Computed values

[r2SCAN+rVV10] Nb(100)/BaTiF6(10-10) interface (remark: this method failed a lab check: work of separation): work of interfacial separation = 0.84 J/m^2
[r2SCAN+rVV10 with HSE06 band edges] Sb2Te(0001) on top of MoO3(100) (remark: this method failed a lab check: a barrier's change between two metals on one substrate): barrier height Φ_Bn = 0.29 eV, barrier height Φ_Bp = 2.91 eV
[dielectric-dependent PBE0] Sm0.6Lu0.4O1.09N0.27 on a 4H-SiC substrate (remark: a learned potential made the glass; 4f levels left out): calculated insulator bandgap E_g = 3.657 eV
[r2SCAN with HSE06 band edges] GaN(0001) contacted by WSi2 (remark: this method failed its lab check): barrier height Φ_Bn = 1.50 eV, barrier height Φ_Bp = 1.65 eV
[r2SCAN meta-GGA] c-BN(110) contacted by IrTe2: interface energy = 3.11 J/m^2
[HSE06+SOC] InAsP (P fraction 0.8125)/InGaAs (In fraction 0.3125) grown on InP(001): conduction band discontinuity ΔE_c (positive if higher in In0.3125Ga0.6875As) = -0.193 eV, valence band discontinuity ΔE_v (positive if higher in InAs0.1875P0.8125) = -0.384 eV, calculated band gap E_g of InAs0.1875P0.8125 = 1.166 eV, calculated band gap E_g of In0.3125Ga0.6875As = 0.589 eV
[r2SCAN meta-GGA] AlGaN2(0001) contacted by Au2Bi: interface energy = 1.02 J/m^2
[r2SCAN with HSE06 band edges] CaMg2 on GaN(000-1) (remark: this method failed its lab check): barrier height Φ_Bn = 0.62 eV, barrier height Φ_Bp = 2.53 eV
[r2SCAN+rVV10 with HSE06 band edges] BaZnOS(010)/GaSb(100) interface: valence band discontinuity ΔE_v (positive if higher in BaZnOS) = -2.69 eV, conduction band discontinuity ΔE_c (positive if higher in BaZnOS) = 0.07 eV
[r2SCAN+rVV10] Ir(111) on CoSi2(111) (fluorite structure): interfacial distance = 1.92 Å
[r2SCAN+rVV10] R-3m PtCoO2(0001) on P3121 GeO2(10-11): shortest nearest-neighbor distance across the interface = 1.99 Å
[r2SCAN+rVV10 with HSE06 band edges] I4/mcm W5Si3(100) on Pnnm RuSb2(101) (remark: this method failed a lab check: a barrier's change between two metals on one substrate): barrier height Φ_Bn = 0.40 eV, barrier height Φ_Bp = 0.12 eV